[r2SCAN+rVV10] FeSbO2At in P21/m, no. 11: mean Fe spin moment together with the spin it induces in its surroundings = 4 μ_B
[r2SCAN] AgGa3 in Pmm2: perceptual lightness L* = 93, a* coordinate in CIELAB color space = -1, color parameter b* = 0.00, CIELAB chroma = 1